hybrid DFT (HSE06) run on V5S8 (C2/m) (remark: doubtful: the cells may be in different spin or electronic states, so their differences needn't come from the stated change) finished: density of states within about 0.4 eV of the Fermi level = 0.184 states/eV per atom